Compound, Space group, System, Theory, Theoretical band gap [eV]
Al₃GaSc₂N₆, C2/m, "C2/m ordering, 57% unlike pairs", DFT-PBE, 1.77
AlInSb₂, P3m1, -, HSE06@PBE, 1.08
ErKH₂, P-3m1, lattice parameters set to KLaH₂ values, DFT-r2SCAN, 0.00
Hg₅STe₄, I4/mmm, lattice parameters set to Pb₅STe₄ values, DFT-PBE, 0.00